Calculated properties

[PBEsol+D3(BJ)] SnBiF5 in C2/c: calculated band gap = 2.8 eV
[WC] rhombohedral Sn₃SbO₄F₃ in R3: formation energy = -1.6 eV per atom
[DFT-PBEsol] tetragonal WO₃ (tungsten trioxide) in P4̄2₁m, +1.5% biaxial strain in (001), no Poisson relaxation: lowest optical phonon at the zone centre (negative if imaginary) = 67.04 cm⁻¹
[HISS] rhombohedral In₃AlP₄ (indium aluminum phosphide) in R3m: volume = 24 Å³ per atom
[DFT-r2SCAN] tetragonal Ga₄CO₄ in I4̄: volume = 13 Å³ per atom
[DFT-HSE06] trigonal Ga₂In₄P₃As₃ in P3m1, at a pressure of 2 GPa (remark: without LO-TO splitting): highest zone-center phonon frequency = 380 cm⁻¹
[SevenNet-l3i5 (machine-learned potential)] monoclinic Li₂CuGaF₆ (lithium copper gallium fluoride) in C2/m (remark: without LO-TO splitting): highest zone-center phonon frequency = 516 cm⁻¹
[SevenNet-l3i5 (machine-learned potential)] trigonal SrLaPt₂Sb₂ (strontium lanthanum platinum antimonide) in P3̄m1: volume = 27 Å³ per atom